compound	system	theory	remark	result
[Cu(C<sub>3</sub>H<sub>10</sub>N<sub>2</sub>)(H<sub>2</sub>O)<sub>3</sub>]²⁺ in aqueous solution	square pyramidal, doublet, ligand bound by 2 amine N; ligand, in any protonation state: 1,3-diaminopropane	ωB97M-V/SMD//B3LYP-D4 with no outer waters	a structure keeps a stray imaginary mode	IAO net charge q(Cu) 1.37 e; intrinsic atomic orbital charge on the 1,3-diaminopropane ligand 0.4 e; mean IAO partial charge on the H₂O ligands 0.08 e; IAO charge on the most positive H 0.440 e; spin population ρ<sub>s</sub>(Cu) 0.69
Si(111) with every top Si atom bearing a single H	etch step (*Si)3SiH + H2O(g) + NH3(g) → (*Si)3Si(OH) + H2(g) + NH3(g) (H2O replacing H, with NH3 as the proton's relay), A = 1.15 nm² per surface cell	r2SCAN+rVV10	this method missed its lab check on barriers; a higher saddle may lie on the way; the saddle covers only part of the step	reaction barrier with respect to the adsorbed reactant 0.72 eV; TS energy relative to separated reactants 0.18 eV; energy barrier of the back reaction from the adsorbed products 0.99 eV
the gas-phase dissociative ionization e⁻ + IrO(OH)2 → IrO(OH) + OH⁺ + 2 e⁻	-	ωB97M-V//ωB97X-D3(BJ)	not checked against measurements	thermodynamic energy threshold E<sub>thr</sub> at 0 K 15.93 eV
polar orthorhombic (Pca21) ZrO2	(001) film at +1% biaxial strain, uniform polarization reversal with oxygen crossing the cation planes, through Pbcm	r2SCAN meta-GGA	not checked against measurements	switching barrier E<sub>b</sub> 150.5 meV per formula unit; ferroelectric polarization P<sub>s</sub> along c, half of the total reversal 2P_s 69.6 μC cm⁻²
the reaction IrCp(CO)2(g) + 1/2 CH3CH(CH3)OH(g) → Ir(s) + CpH(g) + 1/2 CH3C(CH2)OH(g) + 2 CO(g)	-	CCSD(T) with measured sublimation enthalpies	-	ΔH<sub>r</sub> at 298 K 1.51 eV
gas-phase reaction [ZnMe(SMe)]2 → 2 ZnMe(SMe)	-	CCSD(T)//PBE0-D3(BJ)	not checked against measurements	ΔH<sub>diss</sub> at 298 K 105.5 kJ/mol
conversion of [Sn(OH)<sub>4</sub>(H<sub>2</sub>O)<sub>2</sub>] to [Sn(NH<sub>3</sub>)(OH)<sub>4</sub>(H<sub>2</sub>O)] in water with uptake of NH<sub>3</sub> and release of H<sub>2</sub>O	-	PBE0-D3(BJ)/SMD//B3LYP-D4 with no outer waters	not checked against measurements, and ωB97M-V/SMD's mean absolute error on binding constants is 8.1 log units	base-10 logarithm of the equilibrium constant at 25 °C 6.2
*Al(C<sub>2</sub>H<sub>5</sub>)<sub>3</sub>Cl + *ScCl<sub>2</sub> → *Al(C<sub>2</sub>H<sub>5</sub>)<sub>2</sub>Cl + *Sc(C<sub>2</sub>H<sub>5</sub>)Cl<sub>2</sub> on the mixed Al/Sc-terminated Al<sub>3</sub>Sc(111) surface	-	harmonic transition-state theory on rev-vdW-DF2	this method missed its lab check on barriers; the saddle is only one stage's, and another may be higher; DFT didn't follow the whole path	200 °C forward rate constant per site at unit coverages, log10(k/s⁻¹) 10.3; 300 °C forward rate constant per site at unit coverages, log10(k/s⁻¹) 10.6; 400 °C forward rate constant per site at unit coverages, log10(k/s⁻¹) 10.9; log10(k<sub>rev</sub>/s⁻¹) at 300 °C, per site at unit coverages 3.5
(0001) surface of β-Si<sub>3</sub>N<sub>4</sub> with 6.0 OH and 6.0 NH groups per square nanometre	reaction O-H* + Ru(PhEt)(Et-chd) → O-Ru(PhEt)(Et-chd·H)* (Ru(PhEt)(Et-chd) = (1-ethyl-1,4-cyclohexadiene)(ethylbenzene)ruthenium), cell footprint 1.50 nm², gas pressure set to 10 Pa	transition-state theory on optB88-vdW//r2SCAN+rVV10	r2SCAN+rVV10 missed its lab check on sticking probabilities; a lower path may exist; the slab has a lower form	k<sub>B</sub> T² d ln k/dT for the reaction from the adsorbed state at 250 °C 0.98 eV; common logarithm of the forward reaction rate coefficient (per second, from the adsorbed state) at 250 °C 2.7; log k<sub>b</sub> (base 10, backward reaction, s⁻¹) at 250 °C 9.2; log10 of the site-normalized forward reaction rate in s⁻¹ at 250 °C, treating the reaction as irreversible -2.6
V_O+NH near the interface of amorphous HfO<sub>2</sub> on amorphous InGaZn<sub>4</sub>O<sub>7</sub>	0.2 Å deep in a-HfO<sub>2</sub>, measured from interface 1	TASK	one site in one model; one charge is only metastable; the glass itself may hold the carrier; the passivant doesn't stay bonded at the defect; includes a wider rearrangement of the stack; the same calculation in HSE06 missed its lab check	thermodynamic transition level ε(+4/+3) relative to the valence band maximum of amorphous InGaZn<sub>4</sub>O<sub>7</sub> -0.12 eV
reaction CuCl* + B* → Cu* + BCl* on Cu(111)	-	optB88-vdW//rev-vdW-DF2	the same calculation in rev-vdW-DF2 missed its lab check; the saddle is only one stage's, and another may be higher; a lower minimum lies just before the saddle; DFT didn't follow the whole path; the top lies below the separated reactants or products	reaction barrier referenced to the separately adsorbed reactants -0.22 eV
the gas-phase reaction Mo(NMe2)4 + H2O → Mo(NMe2)3(OH) + HNMe2	-	transition-state theory on r2SCAN-D4//PBE0-D3(BJ)	not checked against measurements; the barrier from the reactants' complex may be much higher	log10(k<sub>obs</sub>/s⁻¹) under pseudo-first-order conditions, 100 Pa co-reactant, 200 °C 1.8; log10(k<sub>obs</sub>/s⁻¹) under pseudo-first-order conditions, 100 Pa co-reactant, 300 °C 1.9; log10(k<sub>obs</sub>/s⁻¹) under pseudo-first-order conditions, 100 Pa co-reactant, 400 °C 2.1